Calculated properties

Formula  Space group  Theory  Width of the energy range where the principal components of Re ε differ in sign [eV]  avg. Im ε_inter for λ from 800 to 2500 nm
Ni₇GaSb₂  I4/mmm  r²SCAN  0.00  58
LaY₂In  Imm2  r²SCAN  0.00  36
PdAgGa4  Fddd  r²SCAN  0.00  25
Pd₃CuSb  P2₁/m  r²SCAN  0.00  43
Cu2MgGaS4  I-42m  r²SCAN  0.17  2.8
Y₂AgAl₃  Fmmm  r²SCAN  0.00  26
LaRh₂Ga  Pmmn  r²SCAN  0.00  29
Mg₂Ag₆Al  P4₂/mnm  r²SCAN  0.00  46
Sc2AgZn2  P4/mbm  r²SCAN  0.00  29
Fe₆IrSi  P4/mmm  r²SCAN  0.00  41
Lu₂CTe  P6₃/mmc  r²SCAN  0.03  4.4
MgNi3Si2  P6/mmm  r²SCAN  0.00  22
Sr₆RhPt  Amm2  r2SCAN+rVV10  0.00  28
Mg₈Ag₂In  Imm2  r²SCAN  0.00  59
Pt₂Cu₅Al  Pbam  r²SCAN  0.00  50
Ba₂In₇Si  P4̄m2  r²SCAN  0.00  31